Ti5Ir6Ga (Immm)
functional: DFT-r2SCAN
calculated energy band gap: 0.00 eV

Pd3Te2 (Cmcm, No. 63)
functional: DFT-HSE06
calculated energy band gap: 0.00 eV

CrV2O4 (I41/a)
functional: r2SCAN+U
calculated energy band gap: 0.58 eV

KInTi2O6 (C2/c)
functional: DFT-HSE06
calculated energy band gap: 5.44 eV

RbCaPuBr6 (P-31c)
functional: DFT-HSE06
calculated energy band gap: 3.50 eV

Cs3Tl(SO4)2 (P-3m1, No. 164)
functional: DFT-HSE06
calculated energy band gap: 5.76 eV

Bi3PoCl7 (P3m1, No. 156)
functional: DFT-HSE06
calculated energy band gap: 2.89 eV

Ca5CrN5 (C2/m, No. 12)
functional: DFT-HSE06
calculated energy band gap: 0.59 eV